Task: estimate the r2SCAN+rVV10 result for SrY2Se3 [Immm].
Answer: mean Bader basin volume (Sr) 18.1 Å³, mean Bader basin volume (Y) 16.6 Å³ and mean Bader basin volume (Se) 33.7 Å³

Task: estimate the r2SCAN meta-GGA result for Zr2Pd2Zn [P4/mbm].
Answer: mean Bader basin volume (Zr) 14.5 Å³, mean Bader basin volume (Pd) 22.1 Å³ and mean Bader basin volume (Zn) 19.0 Å³

Task: estimate the r2SCAN meta-GGA result for CaAu4InGa2 [R-3m].
Answer: mean Bader basin volume (Ca) 14.0 Å³, mean Bader basin volume (Au) 25.3 Å³, mean Bader basin volume (In) 18.3 Å³ and mean Bader basin volume (Ga) 15.4 Å³

Task: estimate the r2SCAN meta-GGA result for RaAl2As2O7 [R32].
Answer: mean Bader basin volume (Ra) 29.9 Å³, mean Bader basin volume (Al) 3.5 Å³, mean Bader basin volume (As) 20.4 Å³ and mean Bader basin volume (O) 17.7 Å³

Task: estimate the r2SCAN+rVV10 result for Cs2CaBr4 [I4/mmm].
Answer: mean Bader basin volume (Cs) 40.8 Å³, mean Bader basin volume (Ca) 13.1 Å³ and mean Bader basin volume (Br) 43.2 Å³

Task: estimate the r2SCAN meta-GGA result for AcCd [Pm-3m].
Answer: mean Bader basin volume (Ac) 31.7 Å³ and mean Bader basin volume (Cd) 35.9 Å³

Task: estimate the r2SCAN+rVV10 result for Y6Se3S2 [R-3m].
Answer: mean Bader basin volume (Y) 19.4 Å³, mean Bader basin volume (Se) 30.7 Å³ and mean Bader basin volume (S) 27.3 Å³

Task: estimate the r2SCAN meta-GGA result for Ra2Yb(BO3)2 [C2/m].
Answer: mean Bader basin volume (Ra) 26.4 Å³, mean Bader basin volume (Yb) 14.2 Å³, mean Bader basin volume (B) 1.6 Å³ and mean Bader basin volume (O) 15.2 Å³

Q: What does r2SCAN meta-GGA give for CuAuS [Cmcm]?
A: The mean Bader basin volume (Cu) is 14.8 Å³, the mean Bader basin volume (Au) is 26.2 Å³ and the mean Bader basin volume (S) is 20.7 Å³.

Task: estimate the r2SCAN+U result for CsCeMnO3 [Cmcm].
Answer: mean Bader basin volume (Cs) 36.6 Å³, mean Bader basin volume (Ce) 19.0 Å³, mean Bader basin volume (Mn) 11.9 Å³ and mean Bader basin volume (O) 18.1 Å³

Task: estimate the r2SCAN meta-GGA result for IrPtGa4 [I41/amd].
Answer: mean Bader basin volume (Ir) 23.5 Å³, mean Bader basin volume (Pt) 23.9 Å³ and mean Bader basin volume (Ga) 13.9 Å³

Q: What does r2SCAN meta-GGA give for LaPd2Al4Si [P4/nmm]?
A: The mean Bader basin volume (La) is 21.6 Å³, the mean Bader basin volume (Pd) is 31.2 Å³, the mean Bader basin volume (Al) is 9.2 Å³ and the mean Bader basin volume (Si) is 27.4 Å³.

Q: What does r2SCAN+U+rVV10 give for LiIn2VCl5 [Cmc21]?
A: The mean Bader basin volume (Li) is 3.5 Å³, the mean Bader basin volume (In) is 28.6 Å³, the mean Bader basin volume (V) is 11.7 Å³ and the mean Bader basin volume (Cl) is 30.2 Å³.

Q: What does r2SCAN meta-GGA give for K3Yb(SO4)3 [Cc]?
A: The mean Bader basin volume (K) is 20.3 Å³, the mean Bader basin volume (Yb) is 12.2 Å³, the mean Bader basin volume (S) is 3.5 Å³ and the mean Bader basin volume (O) is 16.8 Å³.

Task: estimate the r2SCAN meta-GGA result for U2In3Sn3 [Pmmm].
Answer: mean Bader basin volume (U) 23.6 Å³, mean Bader basin volume (In) 24.5 Å³ and mean Bader basin volume (Sn) 27.1 Å³

Q: What does r2SCAN+U give for Ba3Mn2WO9 [P-3m1]?
A: The mean Bader basin volume (Ba) is 20.8 Å³, the mean Bader basin volume (Mn) is 8.1 Å³, the mean Bader basin volume (W) is 8.4 Å³ and the mean Bader basin volume (O) is 12.3 Å³.

Task: estimate the r2SCAN meta-GGA result for Ca5Cu [P4/mmm].
Answer: mean Bader basin volume (Ca) 33.4 Å³ and mean Bader basin volume (Cu) 42.5 Å³

Q: What does r2SCAN meta-GGA give for YRuGa4 [Pmma]?
A: The mean Bader basin volume (Y) is 16.1 Å³, the mean Bader basin volume (Ru) is 19.5 Å³ and the mean Bader basin volume (Ga) is 17.8 Å³.

Q: What does r2SCAN+U give for CrVMoO7 [P-1]?
A: The mean Bader basin volume (Cr) is 7.6 Å³, the mean Bader basin volume (V) is 7.6 Å³, the mean Bader basin volume (Mo) is 10.9 Å³ and the mean Bader basin volume (O) is 15.8 Å³.

Q: What does r2SCAN meta-GGA give for Sr2PtGa4Ge3 [P-4m2]?
A: The mean Bader basin volume (Sr) is 19.2 Å³, the mean Bader basin volume (Pt) is 26.8 Å³, the mean Bader basin volume (Ga) is 18.4 Å³ and the mean Bader basin volume (Ge) is 24.3 Å³.

Task: estimate the r2SCAN meta-GGA result for Eu3Au2 [R-3].
Answer: mean Bader basin volume (Eu) 25.3 Å³ and mean Bader basin volume (Au) 36.4 Å³

Q: What does r2SCAN meta-GGA give for Ni6GaB2 [Immm]?
A: The mean Bader basin volume (Ni) is 10.3 Å³, the mean Bader basin volume (Ga) is 10.7 Å³ and the mean Bader basin volume (B) is 6.9 Å³.

Task: estimate the r2SCAN meta-GGA result for NaLiHg2F6 [R-3].
Answer: mean Bader basin volume (Na) 7.3 Å³, mean Bader basin volume (Li) 2.8 Å³, mean Bader basin volume (Hg) 18.6 Å³ and mean Bader basin volume (F) 13.3 Å³

Q: What does r2SCAN meta-GGA give for CsK3As2O5 [Cm]?
A: The mean Bader basin volume (Cs) is 34.9 Å³, the mean Bader basin volume (K) is 20.3 Å³, the mean Bader basin volume (As) is 21.6 Å³ and the mean Bader basin volume (O) is 17.6 Å³.